{"formula": "H + RuH2(PF3)4 → H2 + RuH(PF3)4 (abstraction, gas phase)", "xc": "ωB97X-D3(BJ)", "Ru-H distance (reacting bond in the first reactant) [Å]": 1.63, "Ru-H Mayer bond order (reacting bond in the first reactant)": 0.80, "Hirshfeld charge on the Ru in the first reactant [e]": -0.03}